formula	space group	system	method	remark	result
ordered ZnS0.75Se0.25	P3m1	neutral zinc vacancy (site 1 of 4), 32-atom simulation cell	HSE06	doubtful: the moment doesn't fit the electron count, so bands are partly filled on this k-mesh	computed maximum gap around the Fermi energy 2.923 eV; computed occupied-unoccupied gap 0.000 eV; total magnetization of the cell 1 Bohr magnetons; largest local magnetic moment (spin contribution) 0.207 Bohr magnetons
ordered Sn0.25Ge0.25Si0.5O2	Cmm2	hydrogen dopant on an oxygen site (next to 1 Ge, 1 Si and 1 Sn), 12.5% H-doped	r2SCAN	-	unit-cell parameter a 6.279 Å; unit-cell edge length b 6.237 Å; unit-cell parameter c 5.926 Å; doped-site bond distance d_avg, averaged over the 3 nearest neighbours 2.038 Å; change in cell volume per atom 4.788 %
MnP-type PdGe	Pnma	-	PBE	-	density of states within about 0.2 eV of the Fermi energy 0.258 states/eV per atom
Ru3Al2Si	P-3m1	-	LAK	doubtful: it includes the strain energy of another functional's geometry	alloy formation enthalpy from the Pm-3m parent compounds RuAl and RuSi -67.43 meV per atom
ordered Ge0.875Sn0.125	P3m1	antimony dopant on a germanium site (site 6 of 7), 1-in-28 replacement	MACE-MPA-0 (machine-learned potential)	-	energy of substitution 0.31 eV
ordered Cd0.5Zn0.5Se0.5S0.5	I2_12_12_1	-	PBE	-	V/N 24.7 Å^3/atom
ilmenite-type ZnSnO3	R-3	(0001) surface, 18.7 Å film	PBE+D3	-	IP 6.74 eV
Al3Ga2InAs5P	Cm	-	HSE06@PBE	-	computed energy gap 1.78 eV
ordered Ga0.4Al0.6As0.6Sb0.4	P1	neutral aluminum-on-antimony antisite defect (next to 4 Ga), 30-site supercell, all Δμ = 0 relative to the elemental phases	PET-OMat-S (machine-learned potential)	-	ΔEf 1.24 eV
TiMoCu2	Pmn21	(100) surface, 8.8 Å film	PBE	-	surface energy per unit area 1.62 J/m²
ordered Cd0.2Zn0.8O	Cm	neutral zinc vacancy (site 2 of 4), 30-site supercell, all Δμ = 0 relative to the elemental phases	PBEsol	-	ΔEf 5.46 eV
ordered Sn0.5Si0.5O2	P-42_1m	(100) face, t_film = 8.9 Å	PBEsol	-	computed lowest direct bandgap 1.887 eV
NiFeNb2S2	Pm	-	PET-OMat-S (machine-learned potential)	doubtful: it relaxed to a cell whose proportions differ from the given one's by over 8%	compression modulus 128 GPa
Au5Cu3	I4/mmm	neutral nitrogen interstitial defect, 32-atom simulation cell, Au-rich chemical potentials	PW91	doubtful: it includes the strain energy of another functional's geometry	ΔEf 2.87 eV
NiPtSi2	Pmn2_1	(100) face, t_film = 5.3 Å	PBE	-	avg. NN distance rNN 2.306 Å; film thickness measured between the outermost atomic centers 3.363 Å; minimum atomic pair distance r_min 2.248 Å
Al2GaP3	P3m1	neutral phosphorus-on-gallium antisite defect, 24-site supercell, all Δμ = 0 relative to the elemental phases	LDA	doubtful: it includes the strain energy of another functional's geometry	ΔEf 2.52 eV
Ti4PdPt3Sn2Si2	Cmm2	-	rSCAN	-	V/N 18.2 Å^3/atom
MgSn3Se4	Pm-3m	-	MACE-MPA-0 (machine-learned potential)	-	compression modulus 48 GPa
Zr2NbCN2	Imm2	-	r2SCAN+rVV10	-	density of states within about 0.2 eV of the Fermi energy 0.318 states/eV per atom
AlB2-type molybdenum diboride	-	(11-20) face, t_film = 6.0 Å	r2SCAN+SOC	doubtful: it includes the strain energy of another functional's geometry	surface energy per unit area 2.20 J/m²
InGa3Se4	Cm	sheet, 1 layer	LDA	doubtful	IP 5.92 eV
aluminum tantalate (AlTaO4)	C2/m	(001) face, t_film = 6.1 Å	PBEsol	-	surface energy per unit area 0.88 J/m²
MoSSe	-	2D sheet	TPSS	-	IP 5.68 eV
lead(IV) sulfide (PbS2)	I4/mcm	bromine dopant on a sulfur site, 1-in-16 replacement	PBE	-	computed occupied-unoccupied gap 0.000 eV
Pt3Mn	-	(111) thin film, film thickness ~9 Å	PBE	-	WF 5.20 eV
Ir9Ag2Cu	Pm	-	PBEsol	-	V/N 14.3 Å^3/atom
ordered PbTe0.5S0.5	R-3m	(11-20) face, t_film = 6.5 Å	PBEsol	-	WF 4.40 eV
VTiHfN3	Imm2	(010) face, t_film = 6.5 Å	PET-OMat-S (machine-learned potential)	-	surface energy per unit area 1.13 J/m²
ordered Ba0.25Sr0.75SnO3	P-42m	-	PW91	-	electron effective mass 0.28 m_e
chalcopyrite lithium indium diselenide	-	(110) face, t_film = 8.4 Å	revTPSS	-	IP 6.09 eV
ordered In0.25Ga0.25Al0.5N	Pm	-	PBEsol	-	unit-cell parameter a 5.240 Å; unit-cell edge length b 3.220 Å; unit-cell parameter c 5.607 Å; conventional unit cell angle β 90.33 deg
Mg2SnS3	Immm	(010) surface, 5.5 Å film	PBEsol	-	surface energy per unit area 0.21 J/m²